First-principles data

Q: What does r²SCAN+rVV10 give for Rb₄H₃Cl (Cmmm, orthorhombic)?
A: The average Bader volume of Rb is 31.5 Å3, the average Bader volume of H is 22.8 Å3 and the average Bader volume of Cl is 37.7 Å3.

Q: What does r²SCAN+U give for Tl3CrF6 (P21/c)?
A: The magnetization is 0.19 T.

Q: What does r2SCAN give for IrCo₂Nb (P4/mmm, tetragonal)?
A: The ρ × λ (worst axis) is 11.5 ×10⁻¹⁶ Ω m² and the degree of transport spin polarisation is -27 %.

Q: What does r2SCAN give for Cu2ZnO4 (Fd-3m)?
A: The valence-band effective DOS at 300 K is 1.7e+20 per cm³, the splitting between the top valence band and the next same-spin band is 0.00 eV and the energy offset to the valence-band maximum of the other spin channel is 0.36 eV.

Q: What does r2SCAN give for Al₄AuPdBa₂ (Amm2, orthorhombic)?
A: The Im ε_inter at ħω = 0.5 eV is 46, the Im ε_inter at ħω = 0.75 eV is 48, the Im ε_inter at ħω = 1 eV is 25, the Im ε_inter at ħω = 1.25 eV is 19, the Im ε_inter at ħω = 1.5 eV is 13 and the Im ε_inter at ħω = 2 eV is 11.

Q: What does r2SCAN give for NbTaSc₂Ge₂ (P4̄m2, tetragonal)?
A: The real part ε_1 of the complex permittivity for 633 nm light is 3.9 and the imaginary part of the relative permittivity at 633 nm is 21.

Q: What does r2SCAN give for Zn₈CuPd₂ (P1̄, triclinic)?
A: The average Bader volume of Pd is 17.5 Å3, the average Bader volume of Cu is 13.1 Å3 and the average Bader volume of Zn is 12.8 Å3.

Q: What does r²SCAN+rVV10 give for Pa₂ICl₈ (C2/m, monoclinic)?
A: The minimum Pa–Cl interatomic distance is 2.49 Å and the minimum Pa–I interatomic distance is 3.09 Å.